Computed values

Crystal  Space group  Functional  ΔE_f [eV/atom]
Ba2PbMoO6  C2/m, No. 12  DFT-HSE06  -2.26
Na4Tl4As3P  P1, No. 1  PET-OMAD-S (machine-learned potential)  -0.14